* PbNi2Sn2O7 in I4/mmm: DFT-HSE06 (remark: not the ground state) crystal density 7.795 g/cm³, mean distance to the closest neighbouring atom 2.111 Å, lattice parameter a 4.117 Å, c-axis length 16.94 Å, mean bond length between the Pb site and its 12 nearest neighbours 2.914 Å
* Cr3Co4Zn in R-3m: DFT-PBEsol D(E) averaged from about 0.2 eV below to about 0.2 eV above EF 0.911 states/eV per atom, spin polarization near the Fermi level 91.60 %, VRH shear modulus G 92.05 GPa, isotropic Young's modulus in the Voigt–Reuss–Hill (VRH) scheme 244.6 GPa, C11 413.0 GPa, C12 174.6 GPa
* K2Na2SSe in P4mm, no. 99: PET-OMat-S (machine-learned potential) (remark: without LO-TO splitting) highest-frequency Γ mode without LO–TO splitting 218 1/cm
* InAl2NP2 in Imm2, no. 44, under biaxial strain of +3% in the (001) plane: PBEsol on HSE06 bands with spin–orbit coupling isotropic average of the electron mobility at T = 300 K 958.1 cm²/(V s), average in-plane electron mobility at 300 K (strain plane) 829.9 cm²/(V s), electron mobility perpendicular to the strained plane at 300 K 1215 cm²/(V s), direction-averaged hole drift mobility at 300 K 127.3 cm²/(V s), average hole mobility in the strained plane at 300 K 147.6 cm²/(V s), component of the hole mobility tensor normal to the strained plane at 300 K 86.54 cm²/(V s)